DFT results

Crystal  Space group  Theory  Enthalpy of formation [eV atom⁻¹]
AgSbCl4  #15  r2SCAN+rVV10  -0.9
3R-NbSe2  R3m  rev-vdW-DF2  -0.9
Ni6GeO8  #225  r2SCAN+U  -1.4
SrPd2Zn3  #191  r2SCAN+rVV10  -0.5